First-principles data

Formula & Space group & Method & Result \\
\hline
Sr2Pd4PtSb3 & P-4m2 & r2SCAN & intensity reflection coefficient at 450 nm 41 %; intensity reflection coefficient at 550 nm 57 %; intensity reflection coefficient at 633 nm 59 %; intensity reflection coefficient at 650 nm 58 % \\
Ga$_2$Pd$_2$Mg$_3$ & R-3m & r2SCAN & absorption cross section per particle volume (C$_{abs}$/V) for a small sphere immersed in water, 400 to 700 nm 20 μm²/μm³; absorption cross section per particle volume (C$_{abs}$/V) for a small sphere immersed in water, 700 to 1350 nm 2.8 μm²/μm³ \\